SiF4 adsorbed on the clean In0.5Ga0.5As(110) surface, coverage 0.69 per nm², intact by HSE06-D3//r2SCAN+rVV10 (remark: the same calculation in r2SCAN+rVV10 missed its lab check; the alloy is an ordered stand-in) -> adsorption energy (negative if bound) -0.43 eV
Co(iPr-dad)2 adsorbed on Si-terminated CoSi2(111) precovered with 6.1 Co per nm², 1.49 nm² cell, iPr-dad: 1,4-diisopropyl-1,4-diazabutadiene by optB88-vdW//rev-vdW-DF2 (remark: the same calculation in rev-vdW-DF2 missed its lab check on clean surfaces) -> adsorption energy E_ads (negative = bound) -3.43 eV
atomic N adsorbed on hydroxylated α-Al2O3(1-102), with 4.1 terminal OH and 4.1 bridging OH per nm², coverage 0.82 per nm² by ωB97M-V//r2SCAN+rVV10 (remark: not checked against measurements; at best metastable, as a reacted form is lower in r2SCAN+rVV10; a bond of the surface opens) -> adsorption energy (negative if bound) -1.04 eV, adsorption energy relative to ½ N2 3.97 eV
Nb(CH3)3Cl2 on Si-terminated NbSi2(10-12) with 5.2 I atoms per nm² preadsorbed, 1.53 nm² cell by rev-vdW-DF2 (remark: this method missed its lab check on clean surfaces) -> adsorption energy E_ads (negative = bound) -0.65 eV
MoCl5 on a single free h-BN sheet, coverage 0.74 per nm², intact by ωB97M-V//r2SCAN+rVV10 (remark: not checked against measurements) -> adsorption energy (negative if bound) -0.62 eV
Al(CH3)3* on F-precovered Al-terminated γ-TiAl(110) (17.5 F per nm²), 1.37 nm² cell by optB88-vdW//rev-vdW-DF2 (remark: the same calculation in rev-vdW-DF2 missed its lab check on clean surfaces; the surface itself rearranges; an adsorbed state may be short-lived; the layer has a lower arrangement that the search missed; the search may have missed a lower arrangement of the layer; may include a further rebuilding of the surface) -> adsorption energy E_ads (negative = bound) -1.05 eV
Ru(EtCp)2 adsorbed on aminated monoclinic HfO2(001), with 3.8 bridging NH2 and 3.8 bridging OH per nm², coverage 0.95 per nm², intact by HSE06-D3//r2SCAN+rVV10 (remark: not checked against measurements; the surface is metastable, as it has a lower form) -> adsorption energy (negative if bound) -1.15 eV
chd adsorbed on Mo/Si-terminated tetragonal MoSi2(110), chd: 1,3-cyclohexadiene by optB88-vdW//rev-vdW-DF2 (remark: the same calculation in rev-vdW-DF2 missed its lab check) -> adsorption energy E_ads (negative = bound) -1.83 eV, E_form using CH4 gas and H2 gas as references 4.67 eV
Al(N(CH3)2)3 adsorbed on Al-terminated θ-CuAl2(001) precovered with 2.2 dmap per nm², 1.83 nm² cell, dmap: 1-dimethylamino-2-propoxide by RPBE//rev-vdW-DF2 (remark: the same calculation in rev-vdW-DF2 missed its lab check on clean surfaces; the layer rearranges into a higher form than its reference, and a lower one may exist) -> adsorption energy E_ads (negative = bound) 1.26 eV, ΔΔE_ads vs. clean surface (positive = weaker binding) 2.33 eV
H2O adsorbed on Ir(111) precovered with 2.9 PF3 per nm², 1.03 nm² cell by r2SCAN+rVV10//rev-vdW-DF2 (remark: the same calculation in rev-vdW-DF2 missed its lab check on clean surfaces) -> adsorption energy E_ads (negative = bound) -0.69 eV, ΔΔE_ads vs. clean surface (positive = weaker binding) 0.01 eV
CH3CH(CH3)OH adsorbed on Ru(0001) precovered with 1.3 hfac per nm², 1.59 nm² cell, hfac: hexafluoroacetylacetonate by RPBE//rev-vdW-DF2 (remark: the same calculation in rev-vdW-DF2 missed its lab check on clean surfaces) -> adsorption energy E_ads (negative = bound) -0.28 eV
Ru(acac)3 adsorbed on the Al/Ru termination of RuAl(110), acac: acetylacetonate by rev-vdW-DF2 (remark: this method missed its lab check) -> adsorption energy E_ads (negative = bound) -3.98 eV, formation energy (reference phases: Ru(s), CH4(g), H2O(g), H2(g)) 13.08 eV
CF2 adsorbed on bare Nb(110), coverage 0.81 per nm², intact by r2SCAN+rVV10 (remark: this method missed its lab check; at best metastable, as a reacted form is lower in r2SCAN+rVV10) -> adsorption energy (negative if bound) -2.77 eV
CoCp(CO)2 adsorbed on α-cristobalite SiO2(101) with 4.9 Si-CH3 per nm², coverage 0.61 per nm², intact by HSE06-D3//r2SCAN+rVV10 (remark: not checked against measurements) -> adsorption energy (negative if bound) -0.50 eV
OH on NH2/H-terminated AlN(10-10), one NH2 per top Al and one H per top N, coverage 1.08 per nm², intact by HSE06-D3//r2SCAN+rVV10 (remark: not checked against measurements) -> adsorption energy (negative if bound) -0.75 eV
HI adsorbed on Al-terminated NiAl(100) by RPBE//rev-vdW-DF2 (remark: the same calculation in rev-vdW-DF2 missed its lab check; some starts fell apart, so it may be short-lived) -> adsorption energy E_ads (negative = bound) 0.02 eV